Relaxed structures from a DFT study of the etch step (*N)2SiF2 + HCl(g) → (*N)SiClF2 + *NH (HCl breaking the Si-N back bond; once the site has reacted with 1 HF; the site also has a dative bond to *NH2) on β-Si3N4(0001) with 6.0 F and 6.0 NH per nm²

They can include metastable forms, forms that only their symmetry keeps from distorting, and reference structures, such as a clean host or a free molecule. Many lattices were held, and may come from another functional. Learned potentials proposed many of the starting structures, and made any amorphous part.

A slab (1 Cl, 10 F, 29 H, 60 N and 45 Si atoms), relaxed in r2SCAN+rVV10 with the first 60 atoms held:
145
Lattice="13.1581 0 0 -6.5791 11.3953 0 0 0 25" pbc="T T F"
H 10.907 0.976 6
H 6.859 1.361 6
H 1.971 1.461 6
H 4.328 4.775 6
H 0.28 5.159 6
H 8.55 5.26 6
H -2.251 8.573 6
H 6.859 8.958 6
H 1.971 9.058 6
H 4.546 1.866 6.36
H -0.657 2.727 6.36
H 9.269 3.005 6.359
H -2.033 5.664 6.36
H 5.922 6.525 6.36
H 2.689 6.803 6.359
H 4.546 9.463 6.36
H -0.657 10.323 6.36
H -3.89 10.602 6.359
N 8.772 0 7.197
Si 10.487 0.212 7.197
Si 7.731 1.379 7.197
Si 1.52 2.207 7.197
N -0.203 2.392 7.197
N 4.609 2.426 7.197
N 8.752 2.779 7.197
N 2.193 3.798 7.197
Si 3.908 4.011 7.197
Si 1.152 5.177 7.197
Si 8.099 6.006 7.197
N -1.97 6.225 7.197
N 6.376 6.191 7.197
N 2.173 6.577 7.197
N -4.386 7.597 7.197
Si -2.672 7.809 7.197
Si 7.731 8.975 7.197
Si 1.52 9.804 7.197
N -0.203 9.989 7.197
N 4.609 10.023 7.197
N -4.406 10.375 7.197
N 4.386 0 8.649
N 10.985 1.02 8.649
N 1.97 1.372 8.649
N 6.783 1.406 8.649
Si 5.059 1.591 8.649
Si -1.152 2.42 8.649
Si 9.251 3.586 8.649
N -2.193 3.799 8.649
N 4.406 4.818 8.649
N 0.203 5.205 8.649
N 8.549 5.171 8.649
Si -1.52 5.389 8.649
Si 5.427 6.218 8.649
Si 2.672 7.384 8.649
N 4.386 7.597 8.649
N -2.173 8.617 8.649
N 1.97 8.969 8.649
N 6.782 9.003 8.649
Si 5.059 9.188 8.649
Si -1.152 10.017 8.649
Si -3.908 11.183 8.649
N 8.77 0.003 10.098
Si 10.486 0.201 10.087
Si 7.738 1.389 10.092
Si 1.5 2.207 10.096
N -0.225 2.396 10.099
N 4.635 2.423 10.105
N 8.757 2.795 10.105
Si 3.911 3.998 10.1
Si 1.162 5.18 10.105
Si 8.09 6.006 10.091
N -1.933 6.218 10.111
N 6.36 6.178 10.102
N 2.173 6.593 10.1
N -4.381 7.589 10.103
Si -2.663 7.797 10.094
Si 7.746 8.978 10.088
Si 1.51 9.813 10.087
N -0.216 9.982 10.102
N 4.623 10.015 10.101
N -4.385 10.371 10.097
N 2.196 3.795 10.153
N 10.946 1.026 11.529
N 2.017 1.339 11.452
N 6.793 1.376 11.537
N 8.579 5.196 11.532
N -2.202 8.626 11.535
N 2.002 9.004 11.527
N 6.802 8.977 11.534
Si 5.074 1.587 11.569
Si -1.17 2.411 11.561
Si 9.25 3.604 11.569
N 4.353 4.837 11.552
N 0.242 5.149 11.573
Si -1.485 5.387 11.58
Si 5.42 6.217 11.566
Si 2.671 7.413 11.553
Si 5.086 9.193 11.565
Si -1.148 9.997 11.574
Si -3.895 11.175 11.565
N -2.187 3.807 11.668
N 4.391 7.605 11.66
N -2.175 11.386 11.689
H 2.119 1.931 12.268
N 4.602 2.507 12.943
N 8.696 2.743 12.943
N 6.46 6.193 12.919
N -1.971 6.299 12.943
N 2.128 6.562 12.927
N -0.13 9.93 12.949
N 4.62 10.101 12.938
Si 10.459 0.228 12.975
Si 7.73 1.352 12.978
N -0.206 2.375 12.976
Si 3.957 4.069 13.033
Si 1.159 5.182 13.035
Si 8.141 6.026 12.97
Si -2.684 7.831 12.98
Si 7.735 8.951 12.981
Si 1.555 9.81 12.979
N -4.463 10.344 12.955
N 8.769 -0.001 13.126
H 0.235 1.474 13.139
N -4.374 7.604 13.134
N 2.276 3.932 13.529
H 4.698 1.99 13.811
H -0.76 2.596 13.797
H 9.125 3.036 13.814
H -1.932 5.785 13.815
H 6.003 6.439 13.789
H 2.637 6.804 13.771
H 4.652 9.581 13.808
H -0.597 10.173 13.815
H -3.979 10.595 13.809
F 4.581 4.922 14.23
F 8.622 5.2 14.248
F 10.913 1.031 14.278
F 6.766 1.334 14.251
F 0.146 5.262 14.262
F -2.222 8.671 14.257
F 6.769 8.923 14.253
F 2.071 8.997 14.251
F 2.089 1.379 14.463
Si 1.993 2.916 14.866
F 0.61 3.089 15.594
Cl 3.407 3.096 16.31

A slab (1 Cl, 10 F, 29 H, 60 N and 45 Si atoms), relaxed in r2SCAN+rVV10 with the first 60 atoms held:
145
Lattice="13.1581 0 0 -6.5791 11.3953 0 0 0 25" pbc="T T F"
H 10.907 0.976 6
H 6.859 1.361 6
H 1.971 1.461 6
H 4.328 4.775 6
H 0.28 5.159 6
H 8.55 5.26 6
H -2.251 8.573 6
H 6.859 8.958 6
H 1.971 9.058 6
H 4.546 1.866 6.36
H -0.657 2.727 6.36
H 9.269 3.005 6.359
H -2.033 5.664 6.36
H 5.922 6.525 6.36
H 2.689 6.803 6.359
H 4.546 9.463 6.36
H -0.657 10.323 6.36
H -3.89 10.602 6.359
N 8.772 0 7.197
Si 10.487 0.212 7.197
Si 7.731 1.379 7.197
Si 1.52 2.207 7.197
N -0.203 2.392 7.197
N 4.609 2.426 7.197
N 8.752 2.779 7.197
N 2.193 3.798 7.197
Si 3.908 4.011 7.197
Si 1.152 5.177 7.197
Si 8.099 6.006 7.197
N -1.97 6.225 7.197
N 6.376 6.191 7.197
N 2.173 6.577 7.197
N -4.386 7.597 7.197
Si -2.672 7.809 7.197
Si 7.731 8.975 7.197
Si 1.52 9.804 7.197
N -0.203 9.989 7.197
N 4.609 10.023 7.197
N -4.406 10.375 7.197
N 4.386 0 8.649
N 10.985 1.02 8.649
N 1.97 1.372 8.649
N 6.783 1.406 8.649
Si 5.059 1.591 8.649
Si -1.152 2.42 8.649
Si 9.251 3.586 8.649
N -2.193 3.799 8.649
N 4.406 4.818 8.649
N 0.203 5.205 8.649
N 8.549 5.171 8.649
Si -1.52 5.389 8.649
Si 5.427 6.218 8.649
Si 2.672 7.384 8.649
N 4.386 7.597 8.649
N -2.173 8.617 8.649
N 1.97 8.969 8.649
N 6.782 9.003 8.649
Si 5.059 9.188 8.649
Si -1.152 10.017 8.649
Si -3.908 11.183 8.649
N 8.771 0.002 10.098
Si 10.487 0.202 10.088
Si 7.738 1.387 10.091
Si 1.5 2.207 10.096
N -0.225 2.397 10.1
N 4.636 2.423 10.105
N 8.757 2.795 10.104
Si 3.912 3.998 10.101
Si 1.162 5.179 10.103
Si 8.09 6.006 10.091
N -1.934 6.218 10.11
N 6.36 6.179 10.102
N 2.174 6.592 10.099
N -4.381 7.589 10.104
Si -2.663 7.798 10.093
Si 7.746 8.978 10.088
Si 1.511 9.812 10.088
N -0.216 9.982 10.102
N 4.623 10.015 10.101
N -4.386 10.372 10.097
N 2.197 3.794 10.153
N 10.949 1.026 11.531
N 2.014 1.339 11.453
N 6.794 1.373 11.537
N 8.577 5.196 11.532
N -2.203 8.627 11.534
N 2.001 9.001 11.528
N 6.801 8.976 11.534
Si 5.076 1.587 11.569
Si -1.17 2.414 11.564
Si 9.249 3.605 11.568
N 4.354 4.838 11.553
N 0.241 5.145 11.568
Si -1.485 5.387 11.578
Si 5.42 6.217 11.566
Si 2.67 7.409 11.554
Si 5.085 9.192 11.565
Si -1.149 9.998 11.574
Si -3.896 11.175 11.565
N -2.19 3.808 11.666
N 4.39 7.605 11.661
N -2.175 11.387 11.687
H 2.123 1.934 12.266
N 4.609 2.508 12.943
N 8.697 2.741 12.942
N 6.458 6.19 12.921
N -1.974 6.3 12.939
N 2.127 6.552 12.925
N -0.131 9.93 12.949
N 4.62 10.1 12.939
Si 10.46 0.226 12.976
Si 7.732 1.35 12.976
N -0.215 2.391 12.986
Si 3.964 4.071 13.037
Si 1.159 5.168 13.029
Si 8.139 6.025 12.971
Si -2.686 7.831 12.979
Si 7.734 8.95 12.981
Si 1.554 9.808 12.979
N -4.46 10.34 12.952
N -4.375 7.603 13.135
N 2.191 11.392 13.126
H 0.243 1.499 13.152
N 2.278 3.924 13.526
H 4.75 2.014 13.818
H -0.785 2.595 13.801
H 9.119 3.04 13.814
H -1.934 5.786 13.812
H 6.001 6.436 13.791
H 2.633 6.795 13.77
H 4.652 9.578 13.808
H -0.598 10.174 13.815
H -3.98 10.594 13.808
F 4.578 4.915 14.245
F 8.622 5.198 14.248
F 0.133 5.258 14.244
F 2.069 8.993 14.25
F 10.913 1.028 14.28
F 6.771 1.332 14.252
F -2.224 8.671 14.256
F 6.77 8.924 14.253
F 2.027 1.351 14.446
Si 2.097 2.885 14.864
F 3.452 2.925 15.689
Cl 0.614 3.172 16.192

A slab (1 Cl, 10 F, 29 H, 60 N and 45 Si atoms), relaxed in r2SCAN+rVV10 with the first 60 atoms held:
145
Lattice="13.1581 0 0 -6.5791 11.3953 0 0 0 25" pbc="T T F"
H 10.907 0.976 6
H 6.859 1.361 6
H 1.971 1.461 6
H 4.328 4.775 6
H 0.28 5.159 6
H 8.55 5.26 6
H -2.251 8.573 6
H 6.859 8.958 6
H 1.971 9.058 6
H 4.546 1.866 6.36
H -0.657 2.727 6.36
H 9.269 3.005 6.359
H -2.033 5.664 6.36
H 5.922 6.525 6.36
H 2.689 6.803 6.359
H 4.546 9.463 6.36
H -0.657 10.323 6.36
H -3.89 10.602 6.359
N 8.772 0 7.197
Si 10.487 0.212 7.197
Si 7.731 1.379 7.197
Si 1.52 2.207 7.197
N -0.203 2.392 7.197
N 4.609 2.426 7.197
N 8.752 2.779 7.197
N 2.193 3.798 7.197
Si 3.908 4.011 7.197
Si 1.152 5.177 7.197
Si 8.099 6.006 7.197
N -1.97 6.225 7.197
N 6.376 6.191 7.197
N 2.173 6.577 7.197
N -4.386 7.597 7.197
Si -2.672 7.809 7.197
Si 7.731 8.975 7.197
Si 1.52 9.804 7.197
N -0.203 9.989 7.197
N 4.609 10.023 7.197
N -4.406 10.375 7.197
N 4.386 0 8.649
N 10.985 1.02 8.649
N 1.97 1.372 8.649
N 6.783 1.406 8.649
Si 5.059 1.591 8.649
Si -1.152 2.42 8.649
Si 9.251 3.586 8.649
N -2.193 3.799 8.649
N 4.406 4.818 8.649
N 0.203 5.205 8.649
N 8.549 5.171 8.649
Si -1.52 5.389 8.649
Si 5.427 6.218 8.649
Si 2.672 7.384 8.649
N 4.386 7.597 8.649
N -2.173 8.617 8.649
N 1.97 8.969 8.649
N 6.782 9.003 8.649
Si 5.059 9.188 8.649
Si -1.152 10.017 8.649
Si -3.908 11.183 8.649
N 8.772 0.005 10.093
Si 10.488 0.202 10.088
Si 7.741 1.39 10.089
Si 1.498 2.207 10.099
N -0.225 2.395 10.097
N 4.636 2.42 10.1
N 8.755 2.799 10.105
Si 3.915 3.996 10.105
Si 1.164 5.181 10.101
Si 8.088 6.007 10.092
N -1.937 6.217 10.109
N 6.356 6.18 10.105
N 2.176 6.593 10.101
N 8.774 7.591 10.104
Si -2.666 7.796 10.092
Si 7.743 8.98 10.09
Si 1.513 9.816 10.085
N -0.214 9.978 10.1
N 4.624 10.013 10.102
N -4.389 10.374 10.099
N 2.198 3.794 10.16
N 10.948 1.026 11.528
N 2.016 1.339 11.461
N 6.795 1.372 11.531
N 8.574 5.201 11.536
N -2.2 8.619 11.536
N 2.006 9.012 11.525
N 6.802 8.989 11.541
Si 5.077 1.568 11.554
Si -1.169 2.412 11.563
Si 9.246 3.608 11.571
N 4.362 4.827 11.567
N 0.24 5.152 11.561
Si -1.487 5.384 11.577
Si 5.416 6.217 11.572
Si 2.662 7.418 11.556
Si 5.082 9.194 11.569
Si -1.143 9.987 11.571
Si -3.894 11.175 11.565
N -2.192 3.808 11.664
N 4.385 7.604 11.666
N -2.174 11.371 11.678
H 2.143 1.945 12.268
N 4.569 2.461 12.915
N 8.688 2.748 12.943
N 6.452 6.196 12.93
N -1.966 6.295 12.946
N 2.087 6.586 12.93
N -0.126 9.928 12.947
N 4.615 10.103 12.941
Si 10.462 0.235 12.977
Si 7.726 1.355 12.977
N -0.194 2.419 12.954
Si 3.973 4.031 13.037
Si 1.159 5.174 13.017
Si 8.134 6.032 12.974
Si -2.683 7.824 12.98
Si 7.736 8.961 12.988
Si 1.56 9.817 12.978
N -4.46 10.363 12.975
N 8.771 0.006 13.126
N -4.375 7.611 13.135
H 0.321 1.57 13.154
N 2.3 3.968 13.561
H 4.56 1.923 13.774
H -0.687 2.691 13.795
H 9.118 3.037 13.814
H -1.954 5.768 13.812
H 5.995 6.44 13.801
H 2.594 6.819 13.778
H 4.643 9.583 13.811
H -0.591 10.181 13.812
H -3.871 10.507 13.789
F 6.759 1.333 14.245
F 10.92 1.044 14.272
F 4.65 4.777 14.282
F 0.138 5.176 14.253
F 8.621 5.209 14.251
F -2.225 8.676 14.251
F 6.769 8.926 14.258
F 2.079 9.005 14.25
Si 2.124 3.471 15.186
F 3.245 2.383 15.476
F 0.768 2.742 15.522
Cl 2.354 4.946 16.548

A slab (1 Cl, 10 F, 29 H, 60 N and 45 Si atoms), relaxed in r2SCAN+rVV10 with the first 60 atoms held:
145
Lattice="13.1581 0 0 -6.5791 11.3953 0 0 0 25" pbc="T T F"
H 10.907 0.976 6
H 6.859 1.361 6
H 1.971 1.461 6
H 4.328 4.775 6
H 0.28 5.159 6
H 8.55 5.26 6
H -2.251 8.573 6
H 6.859 8.958 6
H 1.971 9.058 6
H 4.546 1.866 6.36
H -0.657 2.727 6.36
H 9.268 3.005 6.359
H -2.033 5.664 6.36
H 5.922 6.525 6.36
H 2.69 6.803 6.359
H 4.546 9.463 6.36
H -0.657 10.323 6.36
H -3.89 10.602 6.359
N 8.772 0 7.197
Si 10.487 0.212 7.197
Si 7.731 1.378 7.197
Si 1.52 2.207 7.197
N -0.203 2.392 7.197
N 4.609 2.426 7.197
N 8.752 2.779 7.197
N 2.193 3.798 7.197
Si 3.908 4.011 7.197
Si 1.152 5.177 7.197
Si 8.099 6.006 7.197
N -1.97 6.225 7.197
N 6.376 6.19 7.197
N 2.173 6.577 7.197
N -4.386 7.597 7.197
Si -2.672 7.809 7.197
Si 7.731 8.975 7.197
Si 1.52 9.804 7.197
N -0.203 9.989 7.197
N 4.609 10.023 7.197
N -4.406 10.375 7.197
N 4.386 0 8.649
N 10.985 1.02 8.649
N 1.97 1.372 8.649
N 6.782 1.406 8.649
Si 5.059 1.591 8.649
Si -1.152 2.42 8.649
Si 9.251 3.586 8.649
N -2.193 3.798 8.649
N 4.406 4.818 8.649
N 0.203 5.205 8.649
N 8.549 5.171 8.649
Si -1.52 5.39 8.649
Si 5.427 6.218 8.649
Si 2.672 7.384 8.649
N 4.386 7.597 8.649
N -2.173 8.617 8.649
N 1.97 8.969 8.649
N 6.782 9.003 8.649
Si 5.059 9.188 8.649
Si -1.152 10.017 8.649
Si -3.908 11.183 8.649
N 8.759 0.012 10.108
Si 10.474 0.201 10.083
Si 7.725 1.401 10.1
Si 1.52 2.217 10.083
N -0.216 2.372 10.125
N 4.615 2.426 10.092
N 8.769 2.792 10.109
Si 3.9 4.011 10.109
Si 1.153 5.215 10.128
Si 8.084 5.988 10.1
N 6.354 6.147 10.113
N -1.974 6.199 10.105
N 2.194 6.598 10.087
N 8.766 7.577 10.103
Si -2.676 7.788 10.09
Si 7.743 8.963 10.085
Si 1.506 9.814 10.087
N -0.22 9.98 10.105
N 4.626 10.028 10.095
N -4.388 10.356 10.083
N 2.176 3.806 10.158
N 2.05 1.324 11.437
N 10.933 1.01 11.545
N 6.768 1.418 11.546
N 8.589 5.178 11.541
Si 2.724 7.43 11.517
N -2.219 8.615 11.535
N 2.01 9.008 11.52
N 6.805 8.982 11.529
Si -3.873 11.135 11.543
Si 5.043 1.612 11.573
Si -1.174 2.37 11.568
Si 9.263 3.589 11.582
N 4.308 4.828 11.573
N 0.222 5.303 11.579
Si -1.498 5.394 11.583
Si 5.401 6.181 11.58
N 4.432 7.617 11.605
Si 5.098 9.196 11.551
Si -1.159 9.985 11.573
N -2.154 3.773 11.691
N -2.169 11.387 11.68
H 2.506 1.931 12.119
H 0.654 1.286 12.511
N 4.395 2.507 12.894
N 6.433 6.13 12.941
N -2.021 6.271 12.949
N 2.302 6.559 12.873
N -0.152 9.9 12.949
N 4.602 10.095 12.931
N -4.459 10.317 12.923
Si 10.392 0.193 12.965
Si 7.698 1.365 12.99
N -0.059 1.893 12.98
N 8.716 2.72 12.952
Si 3.718 4.076 13.043
Si 8.12 5.999 12.985
Si -2.709 7.813 12.984
Si 7.727 8.936 12.978
Si 1.527 9.784 12.977
Si 1.047 5.439 13.125
N 8.757 7.582 13.131
N 2.139 11.383 13.133
N 2.007 4.001 13.451
H -0.616 1.29 13.592
H 4.256 1.923 13.715
H 2.642 6.953 13.743
H 9.146 3.012 13.823
F -0.348 4.131 13.805
H -1.935 5.771 13.827
H 5.953 6.233 13.829
H 4.627 9.559 13.793
H -0.624 10.104 13.823
H -4.04 10.637 13.79
F 6.718 1.371 14.241
Si 0.878 2.937 14.192
F 6.76 8.949 14.245
F 10.889 1.022 14.252
F 4.372 4.847 14.281
F 8.599 5.178 14.264
F -2.247 8.656 14.255
F 2.056 8.989 14.251
F 0.4 6.214 14.379
Cl 2.213 1.365 14.861
F 0.26 2.957 15.665
